the study of doping limits (r2SCAN, against HSE06's band edges) run on BiCaO₅Ta in Pbca, No. 61 finished: upper limit of the Fermi level under n-type doping, measured down from the CBM = 1.60 eV, lowest Fermi level attainable by p-type doping, referenced to the VBM = 1.47 eV
the study of doping limits (r2SCAN+rVV10, against HSE06's band edges) run on Ga₂MgS₂Se₂ in R3̄m, No. 166 finished: upper limit of the Fermi level under n-type doping, measured down from the CBM = -0.14 eV, lowest Fermi level attainable by p-type doping, referenced to the VBM = 0.61 eV, min(n-type doping limit below CBM, p-type doping limit above VBM) = -0.14 eV
the study of doping limits (r2SCAN+rVV10, against HSE06's band edges) run on BaCuSF (barium copper sulfur fluoride) in P4/nmm, No. 129 finished: upper limit of the Fermi level under n-type doping, measured down from the CBM = 1.82 eV, lowest Fermi level attainable by p-type doping, referenced to the VBM = -0.76 eV, larger of the n-type and p-type doping limits = 1.82 eV
the study of doping limits (r2SCAN, against HSE06's band edges) run on Ba₄Cl₅Sb in Pmn2₁, No. 31 finished: upper limit of the Fermi level under n-type doping, measured down from the CBM = -0.213 eV
the study of doping limits (r2SCAN, against HSE06's band edges) run on corundum-type indium sulfide finished: upper limit of the Fermi level under n-type doping, measured down from the CBM = -1.07 eV, lowest Fermi level attainable by p-type doping, referenced to the VBM = 0.74 eV
the study of doping limits (r2SCAN, against HSE06's band edges) run on kesterite Ag₂SnTe₄Zn finished: upper limit of the Fermi level under n-type doping, measured down from the CBM = 0.15 eV, lowest Fermi level attainable by p-type doping, referenced to the VBM = -0.10 eV
the study of doping limits (r2SCAN+rVV10, against HSE06's band edges) run on HgSe₄Zn₃ in Pmn2₁, No. 31 finished: upper limit of the Fermi level under n-type doping, measured down from the CBM = 0.067 eV, lowest Fermi level attainable by p-type doping, referenced to the VBM = -0.43 eV
the study of doping limits (r2SCAN+rVV10, against HSE06's band edges) run on As₄Mg in P4₁2₁2, No. 92 finished: upper limit of the Fermi level under n-type doping, measured down from the CBM = -0.21 eV, lowest Fermi level attainable by p-type doping, referenced to the VBM = -0.55 eV, min(n-type doping limit below CBM, p-type doping limit above VBM) = -0.55 eV